Simulation summary

bare Ru(0001) versus amorphous Si<sub>3</sub>N<sub>4</sub> with 4.3 NH<sub>2</sub> and 4.3 NH per nm², initial uptake of bis(ethylcyclopentadienyl)ruthenium after the inhibitor thiophene (100 Pa; a full layer wherever it stays), precursor pressure of 10 Pa by transition-state theory on rev-vdW-DF2//r2SCAN+rVV10 (no better than guessing on published processes) (remark: this method missed its lab check on sticking probabilities; first steps on ideal surfaces, not a film's selectivity; one patch of a glass that a learned potential made; the slab has a lower form; this approach missed its lab check on selectivity; uptake on Ru(0001) is rough; uptake on Si3N4 is rough) → log10 of the uptake rate on Ru(0001) over that on Si3N4 (150 °C) 19.2, log10 of the uptake rate on Ru(0001) over that on Si3N4 (250 °C) 15.5, log10 of the uptake rate on Ru(0001) over that on Si3N4 (350 °C) 12.9